hybrid DFT (HSE06) gives Cd$_{4}$SeS$_{3}$ [I$\bar{4}$2m, no. 121] a theoretical direct band gap of 1.91 eV, a theoretical band-gap energy (incl. SOC) of 1.86 eV, a crystallographic density D$_{x}$ of 4.93 g/cm3 and an E$_{compound}$ − E$_{competing}$ phases of 6 meV atom⁻¹.
DFT (r2SCAN) gives Au$_{5}$CdSi [Cm, no. 8] a magnetic moment of 0.0 μB/atom.
r2SCAN+rVV10 predicts that the (401) surface of SbAsTe3 [C2/m] has a surface energy of 0.2 J m-2.
Meep, on r2SCAN gives Re$_{3}$Mn [P6$_{3}$/mmc, no. 194] an extinction ratio of the wire-grid polariser at a wavelength of 365 nm of 40.5 dB and a wire-grid transmittance T at λ = 365 nm of 66 %.